First-principles data

At the DFT (PBEsol) level, Cs2SnBrI5 (I4mm) ((001) in-plane biaxial strain of -1.2%) shows a volume of 41.4 Å³ per atom.
According to PET-OMat-S (machine-learned potential), the scandium tantalum oxide ScTaO4 (Cmc21) (remark: without LO-TO splitting) has a highest zone-center phonon frequency of 941 cm⁻¹.
According to DFT (PBE), the zirconium sulfide ZrS2 (P42/nmc) has a volume of 20.8 Å³ per atom.
According to r2SCAN meta-GGA, the titanium tungsten vanadium carbide TiWVC2 (R3m) ((0001) in-plane biaxial strain of +1.2%) has a volume of 11.3 Å³ per atom.